Calculated properties

Ti4SeS7, atomically thin sheet, uniaxial strain of +0.75% parallel to the shortest primitive vector
functional: LDA
remark: doubtful: the cells may differ in a second way, such as a distortion that only some of them made, so their differences needn't come from the stated change
E_strain: 0.268 meV/atom
2D uniaxial stress σ (positive in tension): 0.555 N/m